Calculated properties

Al2Si2SbP (No. 7), 2 + 2 superlattice; DFT-PBEsol; hole effective mass (harmonic mean over directions): 0.319 m_0
Cu2PtAg (No. 10), 1 + 1 superlattice; WC; mean atomic volume: 14 A^3/atom
VErS4 (No. 141); DFT-r2SCAN; mean atomic volume: 24 A^3/atom
SnSeS (No. 7), 2 + 2 superlattice; mBJ (remark: doubtful); hole effective mass (harmonic mean over directions): 1.197 m_0
Cu4AgCo (No. 38), 1 + 1 superlattice; DFT-r2SCAN; magnetic moment: 0.3 μB/atom
GaTiSc (No. 129); DFT-r2SCAN; reflectance R at λ = 589 nm: 50.00 %; index of refraction at 589 nm: 2.357; 589 nm extinction coefficient: 2.754; index of refraction at 193 nm: 2.092; 193 nm extinction coefficient: 2.258
Te2Se, ultrathin sheet, two layers, turned 180°, Te over Te; r²SCAN+D3(BJ) (remark: doubtful); E_vac − E_CBM: 5.4 eV
GaAlNi4Si2Ge4 (No. 1), 1 + 1 superlattice; PET-OMat-S (machine-learned potential); mean atomic volume: 14 A^3/atom
FeCo2Ga (Fm-3m); SCAN; magnetic moment: 1.3 μB/atom [expt.: saturation moment per atom = 1.29 μB (at 4.2 or 5 K)]
NiMnSeS (No. 25), 1 + 1 superlattice; DFT-r2SCAN; reflectance R at λ = 589 nm: 41.24 %; index of refraction at 589 nm: 2.427; 589 nm extinction coefficient: 2.186; index of refraction at 193 nm: 1.613; 193 nm extinction coefficient: 1.410
cadmium bromide (CdBr2), ultrathin sheet, two layers, turned 180°, Br over Br; DFT (LDA); VBM depth below vacuum: 7.3 eV
CoTa2 (No. 140); SCAN+rVV10; density of states within about 0.4 eV of the Fermi energy: 0.857 states/eV per atom